At the hybrid DFT (HSE06) level, YPd3Au3 [R-3] shows a calculated VBM–CBM gap of 0.00 eV.
At the DFT (r2SCAN) level, SrCu3Zr4O12 (strontium copper zirconium oxide) [#204] shows a total magnetic moment per atom of 0.00 μB/atom.
At the r2SCAN shifted to the HSE06 gap level, Fr2AmF6 [P-3m1] shows a refractive index in the long-wavelength limit of 1.56, a high-frequency relative permittivity of 2.45, a n at 589 nm of 1.58, a long-wavelength birefringence of 0.035, a birefringence at a wavelength of 589 nm of 0.037 and an Abbe's number of 64.
According to DFT (r2SCAN), NaAlSeS [#9] has an energy above the hull (EAH) of 1 meV atom⁻¹, an atomization energy per atom of 3.86 eV/atom and a density ρ of 2.75 g cm⁻³.
At the DFT (r2SCAN) level, CaAg2AlF8 (calcium silver aluminum fluoride) [#10] shows a valence band edge splitting ΔEv between spin channels of 0.34 eV and a CBM offset between the two spin channels of 3.16 eV.
According to r2SCAN+U, Li2CoW2O8 (lithium cobalt tungsten oxide) [#2] has an electron occupation of the 3d subshell per cobalt atom of 7.1, a mean energy of the filled cobalt 3d states measured from the valence band edge of -2.33 eV, an electron occupation of the 5d subshell per tungsten atom of 3.0, a mean energy of the filled tungsten 5d states measured from the valence band edge of -4.69 eV, an electron occupation of the 2p subshell per oxygen atom of 4.9 and a mean energy of the filled oxygen 2p states measured from the valence band edge of -3.10 eV.
According to r2SCAN+U, CaCoF4 (calcium cobalt fluoride) [#88] has a total magnetic moment per atom of 0.00 μB/atom.
According to DFT (r2SCAN), Mo4ZnAlC2 (molybdenum zinc aluminum carbide) [#187] has a dip position in the reflection spectrum of 500 nm and a reflectance at the dip of 43 %.
At the DFT (r2SCAN) level, La2MgCoSn [P4/mmm] shows an average Bader volume per La atom of 24.8 Å^3, an average Bader volume per Mg atom of 9.3 Å^3, an average Bader volume per Co atom of 27.1 Å^3 and an average Bader volume per Sn atom of 47.3 Å^3.
At the hybrid DFT (HSE06) level, Lu2MoO6 (lutetium molybdenum oxide) [#15] shows a calculated VBM–CBM gap of 3.19 eV.
According to r2SCAN+rVV10, Cs2SiSe4 [C2/m] has a principal EFG component Vzz at the Si site of -3.33 ×10²¹ V/m² and a Si-site field-gradient asymmetry parameter of 0.27.
According to DFT (r2SCAN), La2YSnO (lanthanum yttrium tin oxide) [#123] has a real part of the dielectric constant at a wavelength of 633 nm of 1.3 and an imaginary relative permittivity (2nk) at 633 nm of 11.
According to DFT (r2SCAN), AgZn4Ga4 [I4/mmm] has a mean Bader effective charge QB of Ag of -0.30 e, a mean Bader effective charge QB of Zn of 0.11 e and a mean Bader effective charge QB of Ga of -0.04 e.
At the DFT (r2SCAN) level, Sr3CaRh intermetallic [#12] shows a bulk modulus K of 20 GPa.
At the r2SCAN+rVV10 level, KIn2Sn2Cl7 [Imm2] shows an E(VB) − E(VB−1) of 0.17 eV.
According to r2SCAN shifted to the HSE06 gap, LiCuGa2S4 [I-4] has a direct optical absorption onset E_onset at 1 μm⁻¹ of 3.03 eV, a calculated E_onset − Eg of 0.08 eV, a direct optical absorption onset E_onset at 10 μm⁻¹ of 3.74 eV, a 589 nm absorption coefficient due to k-conserving transitions of 0.00 per μm and an ideal PCE at 0.5 μm absorber thickness (direct transitions only) of 4.3 %.
According to r2SCAN+rVV10, RaPoI [Immm] has an electron m* (∥ b) of 0.089 mₑ and an a-axis electron effective mass of 9.0 mₑ.
At the r2SCAN+rVV10 level, strontium monocarbide (SrC) [#12] shows a Fermi-level density of states of 0.54 per eV per atom.
According to hybrid DFT (HSE06), CsNaRe2O8 [P-3m1] has a calculated min. direct gap of 6.05 eV, a calculated electronic band gap Eg with SOC included of 6.01 eV and a calculated direct band gap with SOC of 6.03 eV.
At the r2SCAN+U+rVV10 level, Cs3FeBr5 [I4/mcm] shows an effective mass of holes in the a–b plane of 11 mₑ and an effective hole mass along the crystallographic c axis of 11 mₑ.
According to hybrid DFT (HSE06), CaIn2SnTe4 (calcium indium tin telluride) [#10] has a calculated VBM–CBM gap of 0.00 eV.
According to r2SCAN shifted to the HSE06 gap, Cm6TeO12 [#148] has a direct optical absorption onset E_onset at 1 μm⁻¹ of 3.62 eV, a calculated E_onset − Eg of 0.53 eV, a direct optical absorption onset E_onset at 10 μm⁻¹ of 4.97 eV, a 589 nm absorption coefficient due to k-conserving transitions of 0.00 per μm and an ideal PCE at 0.5 μm absorber thickness (direct transitions only) of 1.2 %.
According to hybrid DFT (HSE06), CsAg2Br2F [#11] has a calculated min. direct gap of 2.83 eV and a calculated electronic band gap Eg with SOC included of 2.71 eV.
At the DFT (r2SCAN) level, Pd5GaSe [P4/mmm] (remark: metallic, and in good metals electrons carry most of the heat) shows a Pugh's ductility index (B/G) of 3.61, a longitudinal sound velocity of 4.45 km s⁻¹, a shear wave velocity of 2.00 km s⁻¹, an average sound speed v_avg of 2.25 km s⁻¹, a θ_Debye of 267 K and a κ_min of 0.75 W/(m·K).